Calculated properties

Formula  System  Functional  Remark  Hf 4f7/2 core ionization energy (relative to the vacuum level of the surface with no adsorbate, calibrated using one experimental peak) [eV]
hydroxylated monoclinic HfO2(001), with 7.6 bridging OH per nm²  surface Hf atom (bonded to 6 O, and to O of the adsorbate; 1.1 Å below the adsorbate-free surface's top heavy atom) beside reacted HCOOH (split into CHO2 (on Hf) and H (on O)), coverage 0.95 per nm²  PBEsol ΔSCF on r2SCAN+rVV10 geometries  its lab check passed, but had no case like this; its calibration, in a metal, may not carry over; other products may be lower; less sure for a transition metal in a compound  21.40